Within r2SCAN+rVV10, CrNbSe4 (No. 10) is found to have an electrons per atom (filled shells, Cr 3d) of 4.8, a band centre from the Fermi level (filled shells, Cr 3d) of -2.32 eV, an electrons per atom (filled shells, Nb 4d) of 3.9, an electrons per atom (filled shells, Se 4p) of 4.4 and a band centre from the Fermi level (filled shells, Se 4p) of -2.98 eV.